Simulation summary

| Formula | Symmetry | Case | Theory | Remark | Result |
|---|---|---|---|---|---|
| sphalerite zinc(II) selenide | - | zinc vacancy, M_tot = 1 μ_B at q = +1, M_tot = 0 μ_B at q = 0 | DD-r2SCAN | the same atoms are lower as another defect; such values missed their lab check | effective vibrational quantum ħΩ at charge +1 along the generalized coordinate Q between charge states +1 and 0 10 meV; Franck–Condon shift dFC in charge state 0, from the geometry of charge state +1 0.38 eV; Huang–Rhys factor in charge state 0, starting from the geometry of charge state +1 26; effective vibrational quantum ħΩ at charge 0 along the generalized coordinate Q between charge states +1 and 0 13 meV; emission FWHM at 0 K for electron capture in charge state +1 0.20 eV |
| 3C-SiC | F-43m | B on Si's site, net spin 1 μB at charge 0 and 0 μB at charge -1 | r2SCAN meta-GGA | such values missed their lab check | effective vibrational quantum ħΩ at charge 0 along the generalized coordinate Q between charge states 0 and -1 37 meV; Franck–Condon shift dFC in charge state -1, from the geometry of charge state 0 1.00 eV; Huang–Rhys factor in charge state -1, starting from the geometry of charge state 0 13; effective vibrational quantum ħΩ at charge -1 along the generalized coordinate Q between charge states 0 and -1 75 meV |
| rutile titania | - | ruthenium-on-titanium substitution, M_tot = 2 μ_B at q = +2, M_tot = 3 μ_B at q = +1 | DD-r2SCAN | depends on the cell's size; such values missed their lab check | effective vibrational quantum ħΩ at charge +2 along the generalized coordinate Q between charge states +2 and +1 27 meV; Franck–Condon shift dFC in charge state +1, from the geometry of charge state +2 0.89 eV; Huang–Rhys factor in charge state +1, starting from the geometry of charge state +2 25; effective vibrational quantum ħΩ at charge +1 along the generalized coordinate Q between charge states +2 and +1 28 meV; emission FWHM at 0 K for electron capture in charge state +2 0.50 eV |
| rhombohedral LAO | - | copper-on-aluminum substitution, M_tot = 1 μ_B at q = +1, M_tot = 2 μ_B at q = 0 | HISS | such values missed their lab check | effective vibrational quantum ħΩ at charge +1 along the generalized coordinate Q between charge states +1 and 0 42 meV; Franck–Condon shift dFC in charge state 0, from the geometry of charge state +1 1.06 eV; Huang–Rhys factor in charge state 0, starting from the geometry of charge state +1 20; effective vibrational quantum ħΩ at charge 0 along the generalized coordinate Q between charge states +1 and 0 46 meV; emission FWHM at 0 K for electron capture in charge state +1 0.59 eV |